{"formula": "Al6Te2Se3S", "sg": "P3m1, No. 156", "case": "under biaxial strain of -2% in the (0001) plane", "xc": "HSE06+D3", "lattice parameter along the a axis [angstrom]": 3.741, "c [angstrom]": 25.71, "mass density [g/cm³]": 3.656, "⟨d_NN⟩ [angstrom]": 2.473, "shortest bond length from Te to its first coordination sphere [angstrom]": 2.584, "longest Te bond length in the first coordination shell [angstrom]": 2.584}
{"formula": "BiAu6Sc", "sg": "P4/mmm, No. 123", "xc": "AM05", "average DOS within approximately ±0.2 eV of the Fermi level [states/eV per atom]": 0.451}
{"formula": "SiP2O7", "sg": "P63/m, No. 176", "case": "under biaxial strain of -1% in the (0001) plane", "xc": "DFT (PBEsol)", "lowest zone-centre optic mode frequency (negative when imaginary) [1/cm]": 92.75, "relative permittivity ε_r (electronic contribution, averaged over directions)": 2.658, "mean long-wavelength refractive index": 1.630, "refractive index difference n_e − n_o": 0.006}
{"formula": "wurtzite-stannite HgCu2GeS4", "case": "under biaxial strain of +2.25% in the (010) plane", "xc": "r2SCAN meta-GGA", "strain-induced change in total energy [meV per atom]": 7.642, "⟨σ_∥⟩ (tension positive) [GPa]": 2.821}
{"formula": "Nb10Ge7", "sg": "P-31m, No. 162", "xc": "SCAN+rVV10", "E_f [eV/atom]": -0.6}
{"formula": "OsCsBr6", "sg": "R-3m, No. 166", "case": "under 1 GPa pressure", "xc": "DFT-LDA", "net magnetization [μB per atom]": 0.3}
{"formula": "Cu2Ag2Ni3", "sg": "C2/m, No. 12", "xc": "DFT (PBEsol)", "lowest zone-centre optic mode frequency (negative when imaginary) [1/cm]": 113.1}
{"formula": "ZnNaRb2F6", "sg": "I4/mmm, No. 139", "case": "in the unit cell of K2NaZnF6", "xc": "DFT (PBEsol)", "elastic-constant Debye temperature T_D [K]": 329.3}
{"formula": "4Hc-TaSe2", "sg": "P63mc, No. 186", "case": "under biaxial strain of +0.5% in the (0001) plane", "xc": "r2SCAN meta-GGA", "average DOS within approximately ±0.4 eV of the Fermi level [states/eV per atom]": 0.641}
{"formula": "Ni4Re", "sg": "I4/m, No. 87", "xc": "SevenNet-0 (machine-learned potential)", "V/N [Å^3/atom]": 12}
{"formula": "Hf4BaO9", "sg": "Pmmn, No. 59", "xc": "GW (G₀W₀@PBE)", "computed energy band gap [eV]": 5.8}
{"formula": "Cu3CS4", "sg": "I-42m, No. 121", "case": "uniaxially strained by +0.5% along [001]", "xc": "HISS", "strain-induced change in total energy [meV per atom]": 0.117, "axial stress under uniaxial loading (tensile positive) [GPa]": 0.372}